Calculations on MgNi2O4 in I41/amd with r²SCAN+U yield a mean atomic volume of 10 Å3/atom.

With DFT-r2SCAN, we obtain for ZnGeO3 (zinc metagermanate) in Pca21 a mass density of 6.59 g/cc, a formation energy with respect to competing phases of 93 meV per atom and a cohesive energy (E_coh) of 4.45 eV/atom.

Calculations on AlLaTeO6 in P-6c2 with DFT-r2SCAN yield an orientationally averaged coefficient of linear thermal expansion αL at 300 K from fully quasiharmonic r²SCAN calculations of 4.6 ×10⁻⁶ K⁻¹, a r²SCAN fraction of the positive part of CTE(300 K) compensated by modes with γi < 0 of 2 % and a ratio of lattice thermal conductivity to coefficient of linear thermal expansion at 300 K (r2SCAN) of 2.58 MW/m.

With r²SCAN, harmonic, we obtain for Ga3Ni2 in P-3m1 (element: Ni) a r2SCAN wavenumber of the lowest Γ-point optical phonon (negative when imaginary) of 132 1/cm, a highest optical phonon frequency at the Gamma point calculated with r2SCAN without LO/TO splitting of 275 1/cm, a r2SCAN frequency of the softest cell-doubling mode (imaginary shown as negative) of 79 1/cm, a max. imag. phonon freq. (r2SCAN, listed as negative, 0 if none) of 0 1/cm, a phonon cutoff frequency from r2SCAN of 286 1/cm and a mean vibrational frequency from the r²SCAN functional of 177 1/cm.

Calculations on SnPt3O8 in R-3m with DFT-HSE06 yield a calculated VBM–CBM gap of 3.7 eV.

With r²SCAN+U, we obtain for Cu3AsO3 in R3c a formation enthalpy of -0.8 eV/atom.

Calculations on Zn4PtNi3 in Pmmm with DFT-r2SCAN yield a Young's modulus of elasticity of 185 GPa.

With DFT-r2SCAN, we obtain for SnBeP2 in I-42d a mean atomic volume of 20 Å3/atom.

With r²SCAN0, we obtain for NaHoF4 in P4/nbm (remark: 4f moments left out) a magnetization M of 0.0 Bohr magnetons per atom.

Calculations on a Ru24W8Sc15N12(0001) slab in P-3 with DFT-r2SCAN yield a surface energy σ of 1.9 J m⁻².

With DFT-HSE06, we obtain for Tl2Mg2S3O12 in P213 (remark: without LO-TO splitting) a highest Γ-point phonon frequency of 1243 1/cm.

With DFT-r2SCAN, we obtain for a Zn3Ni3Ge4(110) slab in Im-3m (spin polarisation off) a vacuum work function of 4.5 eV.

Calculations on CaYB3O7 in Cmm2 (temperature: 300) with DFT-r2SCAN yield a κL along c at 300 K (r2SCAN-BTE) of 12.79 W m⁻¹ K⁻¹.

Calculations on LuNaO2 in R-3m (temperature: 300) with DFT-r2SCAN yield a κL along c at 300 K (r2SCAN-BTE) of 5.06 W m⁻¹ K⁻¹.

Calculations on WTeSe in P-3m1 with G0W0 from r²SCAN, with spin-orbit coupling where it matters, at 300 K yield a m*_DOS (electrons, G0W0) of 1.75 m_e.

With DFT-r2SCAN, we obtain for CoMn3TaSc in P213 a mass density of 8.32 g/cc, a formation energy with respect to competing phases of 85 meV per atom, a cohesive energy (E_coh) of 4.50 eV/atom and a density of states at the Fermi energy of 0.32 per eV per atom.